formula & space group & system & method & result \\
\hline
Ge$_{3}$Pt$_{4}$Si & Pm & - & DFT-PBEsol & ΔE$_{f}$ -0.56 eV atom⁻¹ \\
cesium graphite(10-10) surface & P6/mmm & film thickness 12.9 Å & DFT-PBEsol & vacuum work function 2.88 eV \\
CMoTi(11-20) surface & P3m1 & film thickness 7.5 Å & DFT-PBEsol & average nearest-neighbor distance ⟨d$_{NN}$⟩ 2.042 angstrom; slab thickness d between the centres of the outermost atoms 5.919 angstrom; shortest nearest-neighbor distance 1.982 angstrom \\
AlInPSb(11-20) surface & P3m1 & film thickness 6.4 Å & DFT-PBEsol & computed smallest valence-to-conduction band gap at the same k-point 0.625 eV \\